{"compound": "TiTa2Ru6Al3", "space_group": "P-3m1", "method": "PBEsol", "density of states within about 0.4 eV of the Fermi level [states/eV per atom]": 0.504, "shear modulus (Hill average) [GPa]": 120.1, "Young's modulus (Hill average) [GPa]": 310.2, "elastic constant C11 [GPa]": 408.6, "elastic constant C12 [GPa]": 169.2, "elastic constant C13 [GPa]": 168.2}
{"compound": "RhPt3", "space_group": "R-3m", "method": "MACE-MPA-0 (machine-learned potential)", "formation energy [eV per atom]": -0.01}
{"compound": "D022 VPt3", "system": "substitutional nickel on the platinum site (site 1 of 2), 1 in 24", "method": "r2SCAN", "remark": "doubtful", "density of states within about 0.4 eV of the Fermi level [states/eV per atom]": 0.852, "spin polarisation near the Fermi level [%]": 40.17, "net spin moment of the cell [μB]": 7.737, "largest spin moment on one atom [μB]": 1.468}
{"compound": "Ca2Ru3CoGe4", "space_group": "P-4m2", "method": "r2SCAN", "lattice constant a [Å]": 4.164, "lattice constant c [Å]": 10.13}
{"compound": "TiNi2Al3", "space_group": "P4/mmm", "system": "substitutional tantalum on the titanium site, 1 in 4", "method": "TASK", "density of states within about 0.4 eV of the Fermi level [states/eV per atom]": 0.435}
{"compound": "SrIrZnSn", "space_group": "R3m", "system": "substitutional indium on the tin site, 1 in 8", "method": "PBEsol", "density of states within about 0.4 eV of the Fermi level [states/eV per atom]": 0.475}
{"compound": "Pb4SnS2Se3", "space_group": "R3m", "system": "substitutional phosphorus on the selenium site (site 3 of 3), 1 in 12", "method": "HLE16", "theoretical widest gap near the Fermi level [eV]": 1.088, "theoretical gap between filled and empty levels [eV]": 0.000}
{"compound": "Mg3La4Sc", "space_group": "P4/mmm", "system": "(110) slab, 5.5 Å film", "method": "HSE06", "remark": "doubtful: it includes the strain energy of another functional's geometry", "surface energy [J/m²]": 0.84}
{"compound": "WMnNi2", "space_group": "I4/mmm", "method": "PBEsol", "net magnetic moment [μB per atom]": 0.47}
{"compound": "Sr2AuAl", "space_group": "R3m", "system": "(11-20) slab, 9.0 Å film", "method": "PBEsol", "surface energy [J/m²]": 0.69}
{"compound": "CaTiF6", "space_group": "C2/m", "system": "(100) slab, 4.1 Å film", "method": "HSE06", "mean distance to the nearest neighbour [Å]": 1.910, "distance between the film's outermost nuclei [Å]": 3.592, "shortest distance between two atoms [Å]": 1.796}
{"compound": "CdCN2", "space_group": "I-42d", "system": "(110) slab, 13.8 Å film", "method": "HSE06", "ionization potential [eV]": 6.68}